{"compound": "monoclinic Si2GeC", "space_group": "C2/m, no. 12", "method": "PET-MAD-S 1.6 (machine-learned potential)", "highest phonon frequency at q = 0 for the cell used in the calculation [1/cm]": 740.8, "formation energy referenced to the C2/m phases of SiGe and SiC [meV per atom]": 108.3}
{"compound": "FeBr4", "space_group": "Cmmm", "method": "rVV10", "highest phonon frequency at q = 0 for the cell used in the calculation [1/cm]": 264.8, "largest single-site spin moment (m_max) [Bohr magnetons]": 1.834}
{"compound": "rhombohedral Ag3Na3As2", "space_group": "R-3m, no. 166", "method": "HSE06 hybrid DFT", "highest phonon frequency at q = 0 for the cell used in the calculation [1/cm]": 253.2}
{"compound": "Ga4AsP3", "space_group": "Amm2", "method": "HSE06 hybrid DFT", "highest phonon frequency at q = 0 for the cell used in the calculation [1/cm]": 393.5, "formation energy referenced to the P42/mnm phases of GaAs and GaP [meV per atom]": 6.061}